Simulation summary

Calculations on an N dangling bond (backed by two Si) near the interface of Si3N4 on the polar faces of Al0.25Ga0.75N (5.4 Å into the amorphous Si3N4 from interface 1, the metal face, (0001), of Al0.25Ga0.75N against Si3N4) with TASK (remark: one site in one model; shallow levels aren't counted) yield a stable charge state q at EF = EV (Al0.25Ga0.75N) of 1 e and a stable charge state at the CBM of Al0.25Ga0.75N of -1 e.